{"compound": "amorphous In-Ga-O with In:Ga = 1:1", "system": "Ga atom (bonded to 4 O at 1.81 to 1.87 Å), defect-free, quenched sample 4", "method": "r2SCAN with semicore states", "remark": "such values missed their lab check; a learned potential made the glass", "⁷¹Ga C_Q [MHz]": -13.5}
{"compound": "F occupying the oxygen site in amorphous 2:1:3 In-Ga-Zn oxide", "system": "at an O site originally bonded to In at 2.10 Å, In at 2.10 Å, Zn at 2.17 Å, In at 2.26 Å", "method": "DFT-r2SCAN", "remark": "a learned potential made the glass; not checked against measurements; one site in one model; in a larger cell the conduction band may take its electrons", "transition level ε(+1/-1) measured down from the CBM [eV]": -1.44}
{"compound": "free-standing defect-free graphene with one Ag adatom, at 6% biaxial tensile strain", "method": "rev-vdW-DF2 on r2SCAN+rVV10 geometries", "remark": "not checked against measurements", "out-of-plane migration barrier through the layer from the landing site [eV]": 8.42}
{"compound": "amorphous Si3N4 film surface with NH2 and NH site densities of 4.3 and 4.3 nm⁻², respectively", "system": "reaction [C4H10O3Si]H* + Hf(NMe2)4 → [C4H10O3Si]Hf(NMe2)3* + HNMe2 (Hf(NMe2)4 = tetrakis(dimethylamido)hafnium) at a full inhibitor layer of butyltrihydroxysilane (bound by Si(nBu)(OH)3 + NH2* → SiC4H11O3* + NH3; 3.4 per nm²), less one molecule per cell,, 1.16 nm² cell", "method": "r2SCAN+rVV10", "remark": "not checked against measurements; an unconfirmed saddle; its edge-sharing tetrahedra may be unusually reactive; one patch of a glass that a learned potential made; the reference layer relaxed to a lower form; the slab has a lower form", "apparent barrier (transition state vs. separated reactants) [eV]": -1.17, "activation energy from the adsorbed state [eV]": 0.10}
{"compound": "orthorhombic Nb2P", "space_group": "Pmma, no. 51", "method": "rev-vdW-DF2", "remark": "not checked against measurements", "ΔHf(298 K) from Nb(s) and P(s, black), harmonic approximation [eV per atom]": -0.852}
{"compound": "isolated slab with 5 metal-atom layers built from bulk ferroelectric Pca21 HfO2 in the (111) orientation", "system": "polar axis c, with 1 × (O replaced by N on the positive face and H⁺ added on the negative face) per 45 Å² cell", "method": "r2SCAN+rVV10", "remark": "not checked against measurements; sensitive to the arrangement of H", "vacuum level on the side the polarization points toward minus that on the opposite side [eV]": 0.37, "ionisation energy minus that of the adsorbate-free film (taken from the bulk valence band edge, mean of both sides) [eV]": -0.70}
{"compound": "an isolated pair of neutral Be and Te atoms", "system": "lowest electronic state found, positive if the Te end is positive", "method": "scalar-relativistic r2SCAN", "permanent dipole moment (PDM) at R = 0.9 Å [D]": 0.98, "permanent dipole moment (PDM) at R = 1 Å [D]": 0.64, "permanent dipole moment (PDM) at R = 1.1 Å [D]": -0.01, "permanent dipole moment (PDM) at R = 1.2 Å [D]": -0.85, "permanent dipole moment (PDM) at R = 1.3 Å [D]": -1.66, "permanent dipole moment (PDM) at R = 1.4 Å [D]": -2.33}
{"compound": "wurtzite Al0.67Sc0.33N with Ga on 16.7% of the cation sites", "system": "stress-free, one quasi-random Al24Sc16Ga8N48 cell, lowest unconstrained path found for polarization reversal in 48 formula units", "method": "r2SCAN+rVV10", "remark": "not checked against measurements", "transition-state energy for polarization switching, relative to the initial polar state [meV per formula unit]": 70.2}
{"compound": "methylated amorphous SiO2 with 2.8 Si-CH3/nm² and 1.4 OH/nm² (model of SiOCH)", "system": "AlCl3 adsorbed on a full inhibitor layer of (dimethylamino)trimethylsilane (bound by SiMe3(NMe2) + H* → SiC3H9* + C2H7N; 0.7 per nm²), 1.45 nm² cell", "method": "rev-vdW-DF2//r2SCAN+rVV10", "remark": "not checked against measurements; one patch of a glass that a learned potential made; the slab may have a lower form", "E_ads of the molecule (negative = bound) [eV]": -1.04}
{"compound": "Si-H cleavage by HF2⁻(aq) in SiH(SiH3)2-H (cluster model for Si)", "system": "1 further explicit water, etchant at 1 mol/L, associative path", "method": "ωB97M-V/C-PCM//B3LYP-D4", "remark": "this method missed its lab check; B3LYP-D4 and ωB97M-V disagree, so the saddle may be misplaced; with so few waters the separated reactants lie too high, so the etchant seems too reactive", "ΔG‡(25 °C, largest rise from reactants or any earlier minimum) [kJ/mol]": 87.1, "log10 of the pseudo-first-order Eyring rate constant per bond in s⁻¹ at 25 °C and 1 mol/L etchant": -2.5}
{"compound": "Si-terminated NbSi2(10-12) slab with Mo substituted at one Si site 0.4 Å below the surface", "method": "BEEF-vdW on rescaled rev-vdW-DF2 geometries", "remark": "the same calculation in rev-vdW-DF2 missed its lab check on pure metals", "Mo_Si defect formation energy with chemical potentials from solid Mo and solid Si [eV]": 2.02, "energy of segregation from the corresponding site 4.1 Å deep to this site (negative if favorable) [eV]": -0.17}
{"compound": "gaseous Zn(iPr)2⁻", "system": "doublet, anion of: diisopropylzinc", "method": "ωB97X-D3(BJ)", "remark": "the ion is at best metastable", "Hirshfeld charge on Zn [e]": 0.03, "Hirshfeld charge on each isopropyl ligand [e]": -0.51, "spin population (Hirshfeld) of the zinc atom": 0.64, "Hirshfeld spin population on each isopropyl ligand": 0.18}